DFT results

## Cd7Se6Te (space group R3m, No. 160), neutral Cd vacancy (site 7 of 7), 42-atom supercell, referenced to the pure elements
r2SCAN meta-GGA results
defect formation enthalpy ΔHf: 3.80 eV

## WFeIr2 (space group P4/mmm, No. 123), neutral W vacancy, 32-atom supercell, referenced to the pure elements
r2SCAN meta-GGA results
remark: doubtful: it includes the strain energy of another functional's geometry
defect formation enthalpy ΔHf: -0.40 eV

## Sr2CaAu2 (space group P4/mbm), neutral Au vacancy, 40-atom cell, from the pure elements
MS-B86bl results
remark: doubtful: it includes the strain energy of another functional's geometry
defect formation enthalpy ΔHf: 1.63 eV

## HfZrCGe (space group P-6m2), neutral C vacancy, 32-atom cell, from the pure elements
r2SCAN meta-GGA results
defect formation enthalpy ΔHf: 3.47 eV

## In2Al3PSb4 (space group Imm2, No. 44), neutral P-on-Sb antisite defect (site 1 of 4), 50-atom supercell, referenced to the pure elements
DFT (PBEsol) results
defect formation enthalpy ΔHf: -0.33 eV

## Ti5As3 (space group P6_3/mcm, No. 193), neutral Ti vacancy (5-fold site), Ti-rich limit, 32-atom supercell
DFT-LDA results
remark: doubtful: it includes the strain energy of another functional's geometry
defect formation enthalpy ΔHf: 1.82 eV

## MgZn7SSe7 (space group Cm, No. 8), neutral Se vacancy (site 5 of 5), 32-atom supercell, referenced to the pure elements
r2SCAN meta-GGA results
defect formation enthalpy ΔHf: 3.91 eV

## Hf3Fe2Ni (space group P4/mmm, No. 123), neutral Ni vacancy, 24-atom supercell, referenced to the pure elements
r2SCAN meta-GGA results
defect formation enthalpy ΔHf: 1.37 eV